First-principles data

Fe5CoPt2Ni2 in Pmm2 was studied in PET-OMat-S (machine-learned potential), where its GH equals 72.33 GPa and its polycrystalline Young's modulus (Hill) equals 183.1 GPa.